Computed values

G₀W₀@r2SCAN (with r2SCAN's spin-orbit coupling added) predicts that PbFCl-type bismuthyl bromide has a calculated min. direct gap (G0W0, incl. SOC) of 3.47 eV and a calculated energy difference between the lowest direct and fundamental quasiparticle gaps (G₀W₀ including spin–orbit coupling) of 0.29 eV.

r2SCAN+rVV10 gives SrMg2P2 (P-3m1) a volume of 23.0 Å³ per atom.

DFT (r2SCAN) gives the (010) surface of Ag$_4$SrSi$_2$ (Cmmm) a surface energy per unit area of 0.95 J/m2.

G0W0 with the Wannier-Mott model (from r2SCAN) predicts that Tl$_6$Si$_2$O$_7$ (P$\bar{3}$) has a lowest direct excitonic transition energy from G₀W₀ and the Bethe–Salpeter equation of 2.69 eV.

HSE06 with spin-orbit coupling where it matters, over all directions gives defect chalcopyrite In$_2$HgTe$_4$ a conduction-band effective mass of 0.11 m0.

Boltzmann equation in the hybrid HSE06 predicts that CuAlSeS (I212121) has a wave-like tunneling fraction of κ$_L$ at 300 K from the Boltzmann transport equation with HSE06 of 2.56 %, a lattice thermal conductivity anisotropy κ$_{max}$/κ$_{min}$ at 300 K (HSE06) of 1.1, a smallest eigenvalue of the HSE06 κ$_l$ tensor at 300 K of 4.63 W/(m·K), a mean relative phonon linewidth at 300 K (HSE06) of 2.9 % and a mean phonon thermal conductivity at 300 K from Boltzmann transport with the HSE06 hybrid functional of 4.91 W/(m·K).

DFT (r2SCAN) predicts that Mg7Si8O22(O2) (C2/m) has a compression modulus of 93 GPa.

DFT (r2SCAN) predicts that the (11$\bar{1}$) surface of Pt$_5$B$_2$ (C2/c) (remark: perhaps lowered by a distortion) has a surface energy per unit area of 1.54 J/m2.

r2SCAN+rVV10 gives rocksalt strontium monoselenide (Fm$\bar{3}$m) a κ$_L$ along a at 300 K (BTE, r2SCAN) of 17.67 W/(m·K), a κ$_L$ along b at 300 K (r2SCAN, phonon BTE) of 17.67 W/(m·K), a lattice thermal conductivity κ$_L$ in the c direction at 300 K from the phonon BTE with the r2SCAN functional of 17.67 W/(m·K), a Λ at κ$_{cum}$/κ$_L$ = 0.5 (r2SCAN phonon BTE, 300 K) of 45.4 nm, an average LTC at 300 K excluding isotope scattering, from r2SCAN Boltzmann transport calculations of 19.02 W/(m·K) and a four-phonon scattering fraction for heat-carrying modes at 300 K from the Boltzmann transport equation with r2SCAN of 19.9 %.

DFT (r2SCAN) gives ZnSmPO (R$\bar{3}$m) a ρ of 6.32 g cm⁻³ and an E$_{hull}$ (compound itself excluded from the hull) of -79 meV/atom.

Boltzmann equation in PBEsol predicts that CrYB$_4$ (Pbam) (temperature: 300) has an average phonon linewidth-to-frequency ratio at 300 K from the Boltzmann transport equation with PBEsol of 0.31 % and a κ$_C$/(κ$_P$ + κ$_C$) at T = 300 K (PBEsol phonon BTE) of 0.48 %.

hybrid DFT (HSE06) gives CuGeAsSe (Pca2$_1$) a calculated direct gap E$_g$^dir of 0.74 eV.